BaMg3O4 (space group Pm-3m); DFT-HSE06 (remark: doubtful: the cell and its end members may not have kept one structure); ΔH_mix relative to MgO (Fm-3m) and BaO (Fm-3m): 691.4 meV/atom